HfIrCuIn (F-43m) was studied in WC, where its density of states within about 0.2 eV of the Fermi level equals 0.589 states/eV per atom and its mean Fermi velocity equals 4.469 10⁵ m/s.

TaRu2P2 (P-3m1) was studied in optPBE-vdW, where its formation energy equals -0.49 eV/atom.

AgNi2AsO6 (R3) (spins antiparallel between neighbouring (10-11) planes) was studied in r²SCAN, where its density equals 6.394 g/cm³ and its mean distance to the nearest neighbour equals 1.897 Å.

BaSeP2O8 (C2/m) (ε_biax = -1.5% in the (001) plane) was studied in r²SCAN, where its volume equals 13.6 Å³/atom.

Within vdW-DF2, MgTiCdGa (Pmmm) is found to have a volume of 19.4 Å³/atom.

Within LDA (VWN), Hf3PdNi2 (P4/mmm) is found to have a density of states within about 0.2 eV of the Fermi level of 0.981 states/eV per atom.

Within optB88-vdW, In5Ga3Se7S (P3m1) is found to have a hole mass (harmonic mean over directions) of 0.298 m_e.

Within SevenNet-l3i5 (machine-learned potential), Nb2CoIrPt8 (P-4m2) is found to have a volume of 17.1 Å³/atom.

ScMnSn (Pnma) was studied in PET-OMat-S (machine-learned potential), where its lowest optical phonon at the zone centre (negative if imaginary) equals 58.89 cm⁻¹.

IrCu11 (P-62m) (ε_biax = +3% in the (11-20) plane) was studied in r²SCAN, where its density of states within about 0.4 eV of the Fermi level equals 0.414 states/eV per atom and its mean in-plane stress, positive in tension equals 6.501 GPa.

Within PBEsol, Sc3Ti5N8 (R-3m) is found to have a density of states within about 0.4 eV of the Fermi level of 0.347 states/eV per atom.

Pt2Al3 (P-3m1) (under +1.5% shear between [0001] and [1-100]) was studied in HSE06, where its density of states within about 0.2 eV of the Fermi level equals 0.148 states/eV per atom.

Ti3Fe2Co (Cm) was studied in MACE-MPA-0 (machine-learned potential), where its shear modulus (Hill average) equals 57.67 GPa, its Young's modulus (Hill average) equals 153.7 GPa, its Poisson's ratio (Hill average) equals 0.333, its longitudinal speed of sound in a polycrystal equals 5.986 km/s, its transverse speed of sound in a polycrystal equals 2.997 km/s and its elastic Debye temperature equals 419.9 K.

Within r²SCAN, hexagonal Tb2O3 (+2% biaxial strain in (0001), no Poisson relaxation) is found to have a net magnetic moment of 2.40 μB/atom.

Within MACE-MPA-0+D3(BJ) (machine-learned potential), MgZn4O5 (Immm) (+2% biaxial strain in the (001) plane) is found to have a volume of 10.1 Å³/atom.

Zr3Nb3Ir2 (Pmm2) was studied in r²SCAN, where its density of states within about 0.2 eV of the Fermi level equals 0.816 states/eV per atom.